{"formula": "o-HfO₂ (Pca2₁, polar)", "case": "ε_xx = ε_yy = -3% referred to the polar phase's (111) plane, this phase's own lowest-energy orientation", "xc": "r2SCAN+rVV10", "remark": "not checked against measurements", "energy relative to the polar Pca21 film [meV per formula unit]": -0.9}
{"formula": "tetragonal (P42/nmc) HfO2 with Mg on 3.12% of the cation sites and compensating vacancies on 1.56% of the O sites", "case": "clamped to the polar phase's (001) plane at -2% biaxial strain, in its own lowest orientation, one quasi-random Hf31MgO63 cell", "xc": "DFT-PBEsol", "remark": "the same calculation in r2SCAN+rVV10 missed its lab check", "energy relative to the polar Pca21 film [meV per formula unit]": 48.1}
{"formula": "Sr-doped antipolar orthorhombic Pbca HfO₂ with 3.12% Sr on the cation sites and 1.56% charge-compensating O vacancies on the O sites", "case": "coherent with the (001) plane of the polar phase at -3% biaxial strain, in its own most stable orientation, one SQS supercell (Hf₃₁SrO₆₃)", "xc": "r2SCAN+rVV10", "remark": "not checked against measurements", "energy relative to the polar Pca21 film [meV per formula unit]": -93.3}
{"formula": "Al-doped antipolar orthorhombic Pbca Hf₀.₅Zr₀.₅O₂ with 6.25% Al on the cation sites and 1.56% charge-compensating O vacancies on the O sites", "case": "coherent with the (001) plane of the polar phase at -3% biaxial strain, in its own most stable orientation, one SQS supercell (Hf₁₅Zr₁₅Al₂O₆₃)", "xc": "DFT-PBEsol", "remark": "not checked against measurements", "energy relative to the polar Pca21 film [meV per formula unit]": -64.0}